DFT results

| Formula | Space group | Case | Method | Result |
|---|---|---|---|---|
| LuPd | Cmcm | (010) surface | r2SCAN+rVV10 | work function 3.34 eV |
| Mg2SnO4 | #91 | - | r2SCAN meta-GGA | volume per atom 11.5 Å³/atom |